Relaxed structures from a DFT study of Al on Ga's site at the Ga core of the 30° Shockley partial in GaAs (F-43m)

They can include metastable forms and reference structures, such as a clean host or a free molecule. Learned potentials proposed many of the starting structures, and made any amorphous part.

The defect in the dipole's cell (AlAs288Ga287, charge +1, net moment 1 μB), relaxed in r2SCAN:
576
Lattice="21.4436 -19.6645 0.9696 20.3312 19.6645 -0.8532 0 0 16.0337" pbc="T T T"
As 12.494 9.403 -0.362
Ga 28.722 10.225 -0.289
As 17.195 6.132 -0.185
As 24.15 6.124 -0.151
Ga 19.515 6.942 -0.152
Ga 26.453 6.941 -0.205
As 19.488 9.395 -0.167
As 26.425 9.39 -0.211
Ga 14.83 10.21 -0.237
Ga 21.804 10.208 -0.16
As 14.856 12.672 -0.214
Ga 24.114 13.478 -0.154
As 21.913 2.852 -0.069
Ga 17.261 3.682 -0.118
Ga 24.214 3.673 -0.095
As 21.805 12.662 -0.127
Ga 17.188 13.484 -0.138
As 17.252 15.942 -0.056
As 24.137 15.932 -0.081
Ga 19.584 16.777 -0.027
As 12.97 -0.457 0.14
Ga 15.215 0.413 0.053
Ga 22.028 0.4 0.051
Ga 26.867 -2.862 0.243
Ga 12.989 -2.918 0.285
As 29.294 -6.941 0.402
As 31.64 -3.592 0.399
Ga 10.73 -6.304 0.466
Ga 31.622 -6.08 0.497
As 10.758 -3.896 0.473
As 8.392 -7.007 0.593
Ga 6.1 -2.901 0.715
Ga 34.002 -2.85 0.841
As 6.139 -0.428 0.855
Ga 3.902 0.443 0.961
As 41.224 -0.424 1.092
Ga 38.939 0.417 1.147
As 34.217 -0.393 1.225
As 4.22 2.884 1.198
Ga 6.582 3.685 1.264
As 6.637 6.142 1.367
Ga 34.52 3.773 1.488
As 34.534 6.206 1.526
Ga 8.982 6.925 1.556
Ga 11.328 10.244 1.617
As 11.428 2.808 1.681
As 32.211 3.026 1.688
As 13.689 6.129 1.72
Ga 29.905 7 1.67
As 29.892 9.437 1.692
As 9.582 -0.622 1.76
Ga 13.744 3.673 1.797
Ga 27.667 3.689 1.849
As 27.619 6.141 1.792
Ga 16.017 6.944 1.804
As 16.001 9.401 1.782
As 22.96 9.39 1.84
Ga 18.326 10.212 1.835
Ga 25.269 10.204 1.802
As 25.262 12.654 1.831
As 18.433 2.857 1.911
As 25.378 2.857 1.914
Ga 20.744 3.672 1.921
As 20.678 6.124 1.861
Ga 22.989 6.938 1.853
As 18.34 12.668 1.868
Ga 20.66 13.486 1.888
As 30.079 -0.411 2.028
Ga 25.521 0.406 2.018
As 20.71 15.942 1.969
Ga 23.026 16.774 1.952
As 16.279 -0.416 2.113
As 23.223 -0.42 2.054
Ga 11.766 0.395 2.073
Ga 18.577 0.409 2.07
As 18.736 -16.785 2.197
Ga 21.05 -15.954 2.167
As 21.11 -13.5 2.245
As 21.047 -3.684 2.191
Ga 16.411 -2.868 2.215
Ga 23.358 -2.871 2.195
Al 32.23 0.661 2.169
Ga 16.51 -12.659 2.303
Ga 23.43 -12.683 2.257
As 16.506 -10.213 2.33
As 23.452 -10.226 2.287
Ga 18.816 -9.401 2.287
Ga 25.777 -9.415 2.332
As 25.77 -6.957 2.308
As 18.792 -6.95 2.271
Ga 14.157 -6.157 2.349
Ga 21.104 -6.136 2.256
As 14.118 -3.704 2.304
As 28.058 -3.68 2.291
Ga 30.385 -2.85 2.343
Ga 28.096 -6.141 2.38
Ga 9.556 -3.01 2.404
As 30.449 -10.263 2.484
Ga 11.877 -9.437 2.462
As 11.863 -6.996 2.492
As 32.792 -6.943 2.536
Ga 7.233 -6.2 2.611
Ga 35.135 -6.165 2.75
As 7.251 -3.757 2.665
Ga 7.493 0.413 2.742
As 35.191 -3.704 2.83
Ga 37.546 -2.895 2.926
As 2.832 -0.425 2.97
Ga 0.549 0.422 3.028
As 37.785 -0.437 3.132
Ga 35.521 0.403 3.203
As 7.797 2.826 3.256
As 35.63 2.876 3.446
Ga 10.171 3.584 3.607
As 10.164 6.069 3.593
Ga 33.382 6.996 3.554
As 12.494 9.402 3.649
Ga 31.054 3.855 3.691
As 31.052 6.266 3.678
Ga 12.493 6.926 3.699
Ga 28.735 10.226 3.716
As 14.928 2.853 3.845
As 17.19 6.125 3.825
Ga 26.459 6.953 3.802
As 19.489 9.394 3.841
As 26.431 9.402 3.796
Ga 14.826 10.215 3.774
Ga 21.806 10.21 3.848
As 14.847 12.68 3.8
As 21.916 2.854 3.936
As 28.821 2.877 3.852
Ga 17.253 3.671 3.895
Ga 24.214 3.675 3.912
As 24.157 6.127 3.855
Ga 19.511 6.939 3.858
As 21.816 12.667 3.88
Ga 17.179 13.485 3.874
Ga 24.13 13.487 3.853
As 24.181 15.946 3.925
Ga 22.061 0.404 4.046
Ga 28.899 0.411 4.014
As 17.233 15.943 3.963
Ga 19.563 16.774 3.986
As 19.768 -0.418 4.065
As 26.629 -0.425 4.067
Ga 15.058 0.409 4.087
As 22.186 -16.782 4.166
Ga 17.6 -15.952 4.221
Ga 24.516 -15.953 4.179
As 17.579 -3.689 4.216
As 24.534 -3.692 4.223
Ga 19.881 -2.869 4.186
As 12.734 -0.436 4.196
As 17.644 -13.497 4.292
As 24.585 -13.498 4.265
Ga 19.957 -12.678 4.259
Ga 26.917 -12.688 4.33
As 19.968 -10.223 4.288
Ga 15.352 -9.409 4.346
Ga 22.285 -9.409 4.287
As 15.329 -6.962 4.337
As 22.268 -6.955 4.27
Ga 17.633 -6.141 4.277
Ga 24.588 -6.146 4.296
Ga 12.941 -2.885 4.297
Ga 26.852 -2.872 4.26
As 13.05 -10.237 4.433
As 26.95 -10.227 4.351
As 29.294 -6.943 4.412
As 31.651 -3.609 4.415
Ga 29.284 -9.417 4.461
Ga 10.671 -6.14 4.484
Ga 31.626 -6.095 4.507
As 10.638 -3.662 4.497
As 8.384 -6.992 4.601
Ga 6.17 -2.903 4.718
Ga 34.022 -2.875 4.831
As 6.415 -0.439 4.813
Ga 4.089 0.416 4.933
As 41.147 -0.425 5.118
Ga 32.197 0.661 5.064
As 34.342 -0.432 5.198
Ga 38.863 0.421 5.188
As 4.25 2.872 5.197
Ga 6.598 3.675 5.257
As 6.647 6.136 5.364
Ga 34.525 3.763 5.474
As 34.534 6.199 5.538
As 32.221 3.01 5.641
Ga 8.987 6.925 5.558
Ga 11.328 10.246 5.627
As 11.386 2.784 5.712
As 13.678 6.111 5.734
Ga 29.898 7.009 5.71
As 29.89 9.444 5.711
Ga 13.724 3.648 5.815
Ga 27.653 3.697 5.845
As 27.613 6.147 5.803
Ga 16.009 6.934 5.813
As 15.997 9.393 5.787
As 22.959 9.388 5.849
Ga 18.324 10.207 5.842
Ga 25.267 10.199 5.813
As 25.257 12.647 5.846
As 18.439 2.856 5.917
As 25.368 2.856 5.925
Ga 20.748 3.672 5.929
As 20.681 6.123 5.868
Ga 22.991 6.936 5.859
As 18.342 12.664 5.872
Ga 20.662 13.486 5.891
Ga 23.033 16.78 5.945
As 30.188 -0.38 5.989
Ga 18.595 0.408 6.042
As 20.716 15.942 5.966
As 16.304 -0.421 6.06
As 23.193 -0.424 6.079
Ga 25.479 0.404 6.057
As 18.72 -16.784 6.214
Ga 21.039 -15.952 6.181
As 21.041 -3.687 6.206
Ga 16.412 -2.873 6.209
Ga 23.351 -2.874 6.208
As 21.103 -13.498 6.256
Ga 16.508 -12.661 6.312
Ga 23.424 -12.677 6.268
As 16.505 -10.214 6.343
As 23.451 -10.221 6.296
Ga 18.814 -9.403 6.298
Ga 25.777 -9.411 6.343
As 18.789 -6.951 6.286
As 25.774 -6.952 6.316
Ga 14.162 -6.16 6.343
Ga 21.101 -6.14 6.269
As 14.12 -3.709 6.282
As 28.069 -3.668 6.299
Ga 30.398 -2.824 6.343
Ga 11.628 0.383 6.27
Ga 11.876 -9.441 6.437
As 11.866 -7.001 6.433
Ga 28.102 -6.133 6.39
As 30.451 -10.263 6.491
As 32.789 -6.941 6.551
Ga 7.228 -6.213 6.631
Ga 9.524 -3.009 6.622
As 7.226 -3.774 6.711
Ga 35.127 -6.149 6.767
As 35.169 -3.683 6.863
Ga 37.523 -2.88 6.943
As 2.867 -0.417 6.907
Ga 7.351 0.434 6.943
Ga 0.578 0.422 6.982
As 37.675 -0.415 7.172
As 9.517 -0.616 7.252
Ga 35.38 0.462 7.309
As 7.759 2.852 7.285
As 35.596 2.911 7.474
Ga 10.149 3.602 7.63
As 10.155 6.08 7.605
Ga 33.372 7 7.565
Ga 31.064 3.742 7.7
As 31.068 6.189 7.678
Ga 12.489 6.93 7.708
As 12.495 9.404 7.657
Ga 28.722 10.225 7.729
As 17.196 6.132 7.832
Ga 26.452 6.942 7.817
As 26.425 9.391 7.807
Ga 14.828 10.215 7.779
As 14.853 12.678 7.802
As 14.95 2.851 7.852
As 21.911 2.851 7.948
As 28.802 2.889 7.851
Ga 17.262 3.681 7.899
Ga 24.213 3.672 7.926
As 24.149 6.123 7.867
Ga 19.516 6.941 7.866
As 19.488 9.395 7.85
Ga 21.804 10.207 7.857
As 21.805 12.662 7.89
Ga 17.186 13.488 7.876
Ga 24.114 13.477 7.863
As 24.137 15.931 7.936
As 26.685 -0.415 8.048
Ga 28.97 0.449 7.965
As 17.248 15.946 7.957
Ga 19.58 16.779 7.987
As 19.726 -0.416 8.084
Ga 15.217 0.413 8.07
Ga 22.026 0.399 8.067
As 22.194 -16.784 8.165
Ga 17.582 -15.952 8.237
Ga 24.524 -15.955 8.177
As 17.563 -3.685 8.227
As 24.539 -3.688 8.23
Ga 19.867 -2.867 8.196
As 12.971 -0.457 8.157
As 17.639 -13.497 8.304
As 24.588 -13.501 8.265
Ga 19.952 -12.679 8.27
Ga 26.923 -12.698 8.332
As 19.969 -10.225 8.297
Ga 22.286 -9.409 8.298
As 15.313 -6.958 8.349
As 22.271 -6.955 8.279
Ga 17.621 -6.138 8.288
Ga 24.591 -6.143 8.304
Ga 12.989 -2.918 8.302
Ga 26.856 -2.864 8.265
As 13.029 -10.217 8.442
As 26.951 -10.234 8.357
Ga 15.339 -9.408 8.356
As 29.292 -6.943 8.422
As 31.642 -3.596 8.426
Ga 29.283 -9.418 8.468
Ga 10.73 -6.305 8.483
Ga 31.62 -6.081 8.517
As 10.758 -3.896 8.49
As 8.393 -7.007 8.609
Ga 6.1 -2.902 8.732
Ga 33.998 -2.811 8.868
As 6.139 -0.428 8.871
Ga 3.902 0.443 8.976
As 41.208 -0.421 9.099
Ga 38.916 0.417 9.156
As 4.221 2.884 9.215
As 34.15 -0.365 9.274
Ga 6.583 3.685 9.281
As 6.637 6.143 9.384
Ga 34.486 3.759 9.519
As 34.527 6.197 9.548
Ga 8.982 6.926 9.573
Ga 11.328 10.248 9.635
As 11.428 2.808 9.698
As 32.19 2.997 9.697
As 13.69 6.129 9.738
Ga 29.904 7.001 9.693
As 29.892 9.438 9.709
As 9.583 -0.622 9.778
Ga 13.744 3.673 9.814
As 27.619 6.138 9.811
Ga 16.017 6.945 9.82
As 16 9.402 9.797
Ga 25.269 10.203 9.821
As 25.262 12.654 9.849
As 18.434 2.856 9.929
As 25.379 2.855 9.934
Ga 20.745 3.671 9.941
Ga 27.67 3.685 9.881
As 20.68 6.123 9.879
Ga 22.99 6.937 9.872
As 22.961 9.39 9.858
Ga 18.325 10.213 9.851
As 18.338 12.67 9.883
Ga 20.659 13.488 9.903
As 30.041 -0.412 9.996
Ga 25.512 0.404 10.042
As 20.708 15.944 9.983
Ga 23.025 16.775 9.967
As 16.282 -0.416 10.131
As 23.217 -0.422 10.073
Ga 11.766 0.394 10.09
Ga 18.58 0.408 10.089
As 18.727 -16.786 10.214
Ga 21.043 -15.956 10.183
As 21.043 -3.686 10.208
Ga 16.411 -2.868 10.233
Ga 23.354 -2.873 10.213
As 21.106 -13.502 10.262
Ga 16.501 -12.664 10.323
Ga 23.428 -12.685 10.274
As 16.503 -10.216 10.347
As 23.45 -10.229 10.304
Ga 18.813 -9.403 10.304
Ga 25.774 -9.417 10.349
As 18.79 -6.952 10.289
As 25.766 -6.96 10.325
Ga 21.102 -6.138 10.274
As 14.119 -3.704 10.321
As 28.049 -3.684 10.309
Ga 30.367 -2.829 10.349
Ga 14.158 -6.157 10.366
Ga 28.091 -6.142 10.398
Ga 9.557 -3.01 10.421
Ga 32.168 0.656 10.39
As 30.449 -10.262 10.501
Ga 11.877 -9.438 10.48
As 11.863 -6.997 10.509
As 32.793 -6.939 10.555
Ga 7.234 -6.201 10.629
As 7.251 -3.757 10.682
Ga 35.134 -6.154 10.766
As 35.19 -3.694 10.848
Ga 7.493 0.413 10.759
Ga 37.546 -2.89 10.942
As 2.827 -0.424 10.982
Ga 0.543 0.422 11.037
As 37.786 -0.436 11.147
Ga 35.509 0.375 11.235
As 7.797 2.826 11.273
As 35.618 2.861 11.465
Ga 10.171 3.584 11.624
As 10.164 6.069 11.61
Ga 33.379 6.997 11.573
Ga 31.08 3.852 11.711
As 31.052 6.264 11.697
Ga 12.493 6.928 11.716
As 12.495 9.403 11.666
Ga 28.736 10.224 11.735
As 17.19 6.125 11.841
Ga 26.462 6.951 11.821
As 26.432 9.401 11.814
Ga 14.826 10.217 11.789
As 14.847 12.68 11.814
As 14.928 2.853 11.862
As 28.842 2.863 11.867
Ga 17.253 3.671 11.911
Ga 24.219 3.672 11.933
As 24.159 6.125 11.874
Ga 19.511 6.939 11.875
As 19.489 9.395 11.857
Ga 21.806 10.211 11.865
As 21.815 12.668 11.896
Ga 17.179 13.486 11.891
Ga 24.129 13.488 11.87
As 24.179 15.947 11.94
Ga 28.911 0.384 12.02
As 21.919 2.853 11.956
As 17.235 15.943 11.978
Ga 19.563 16.775 12.002
As 19.772 -0.417 12.086
As 26.63 -0.424 12.086
Ga 15.059 0.409 12.104
Ga 22.066 0.403 12.07
As 22.183 -16.782 12.18
Ga 17.58 -15.957 12.237
Ga 24.514 -15.953 12.195
As 17.58 -3.689 12.234
As 24.531 -3.694 12.241
Ga 19.881 -2.868 12.204
As 12.734 -0.436 12.213
As 17.642 -13.501 12.308
As 24.584 -13.498 12.281
Ga 19.953 -12.68 12.275
Ga 26.917 -12.687 12.347
As 19.967 -10.225 12.305
Ga 22.284 -9.41 12.304
As 22.267 -6.956 12.287
Ga 17.634 -6.14 12.295
Ga 24.586 -6.147 12.313
Ga 12.942 -2.885 12.314
Ga 26.847 -2.869 12.277
As 26.951 -10.225 12.367
Ga 15.352 -9.408 12.364
As 15.33 -6.961 12.354
As 29.298 -6.937 12.427
As 31.659 -3.587 12.422
As 13.051 -10.235 12.451
Ga 29.285 -9.412 12.477
Ga 10.671 -6.141 12.5
Ga 31.627 -6.073 12.519
As 10.638 -3.662 12.513
As 8.384 -6.993 12.618
Ga 6.168 -2.902 12.734
As 6.412 -0.439 12.829
Ga 34.04 -2.851 12.857
Ga 4.086 0.417 12.947
Ga 32.257 0.651 12.882
As 41.156 -0.425 13.133
Ga 38.875 0.419 13.198
As 4.248 2.873 13.213
As 34.383 -0.432 13.263
Ga 6.597 3.675 13.273
As 6.647 6.137 13.38
Ga 34.515 3.763 13.489
As 34.539 6.2 13.553
Ga 8.987 6.926 13.574
Ga 11.328 10.25 13.642
As 11.386 2.784 13.729
As 32.235 2.976 13.655
Ga 29.902 7.007 13.726
As 29.891 9.443 13.73
Ga 13.724 3.648 13.831
As 13.677 6.111 13.75
As 27.618 6.141 13.82
Ga 16.009 6.934 13.829
As 15.997 9.393 13.803
Ga 25.267 10.199 13.829
As 18.439 2.857 13.934
As 25.379 2.856 13.944
Ga 20.748 3.672 13.946
Ga 27.67 3.687 13.851
As 20.681 6.124 13.885
Ga 22.991 6.937 13.875
As 22.959 9.388 13.865
Ga 18.324 10.207 13.858
As 25.256 12.648 13.862
As 18.342 12.664 13.889
Ga 20.662 13.486 13.908
As 30.254 -0.352 13.986
As 20.716 15.943 13.983
Ga 23.033 16.781 13.962
As 16.305 -0.421 14.077
As 23.206 -0.422 14.104
Ga 18.595 0.408 14.06
Ga 25.498 0.404 14.081
As 18.719 -16.784 14.225
Ga 21.036 -15.952 14.195
As 21.044 -3.685 14.224
Ga 16.413 -2.872 14.226
Ga 23.354 -2.872 14.226
As 21.104 -13.498 14.272
Ga 16.509 -12.659 14.328
Ga 23.424 -12.676 14.284
As 23.452 -10.22 14.312
Ga 18.816 -9.401 14.315
As 18.79 -6.95 14.303
As 25.777 -6.949 14.332
Ga 21.102 -6.138 14.286
As 14.121 -3.708 14.299
As 28.076 -3.663 14.31
Ga 30.399 -2.789 14.339
Ga 11.627 0.383 14.286
As 16.507 -10.212 14.36
Ga 25.778 -9.409 14.359
As 11.866 -7 14.45
Ga 14.163 -6.16 14.359
Ga 28.104 -6.127 14.403
As 30.451 -10.262 14.507
Ga 11.877 -9.439 14.454
As 32.79 -6.936 14.563
Ga 7.227 -6.213 14.647
Ga 9.523 -3.009 14.638
As 7.225 -3.774 14.728
Ga 35.131 -6.157 14.785
As 35.181 -3.696 14.876
As 2.869 -0.417 14.925
Ga 37.532 -2.881 14.962
Ga 0.581 0.423 14.999
Ga 7.349 0.433 14.959
As 37.725 -0.421 15.2
As 9.516 -0.615 15.268
Ga 35.447 0.456 15.293
As 7.758 2.852 15.301
As 35.61 2.908 15.481
Ga 10.148 3.601 15.646
As 10.155 6.08 15.621
Ga 33.376 7.004 15.574
Ga 31.086 3.738 15.682
As 31.075 6.187 15.696
Ga 12.489 6.93 15.724
As 14.949 2.851 15.868
As 28.82 2.889 15.869
Ga 29.025 0.449 15.958
As 19.727 -0.415 16.101
As 26.725 -0.41 16.074
As 22.194 -16.782 16.18
Ga 24.524 -15.955 16.193
As 17.564 -3.684 16.244
As 24.547 -3.683 16.247
Ga 19.868 -2.866 16.213
Ga 17.591 -15.95 16.252
As 17.644 -13.495 16.318
As 24.589 -13.5 16.281
Ga 19.956 -12.677 16.286
Ga 26.923 -12.697 16.348
As 19.972 -10.222 16.314
Ga 22.289 -9.406 16.314
As 22.275 -6.952 16.295
Ga 17.622 -6.137 16.304
Ga 24.596 -6.139 16.32
As 26.952 -10.232 16.373
Ga 15.341 -9.406 16.372
As 15.315 -6.956 16.366
As 13.03 -10.214 16.458
Ga 29.284 -9.417 16.484
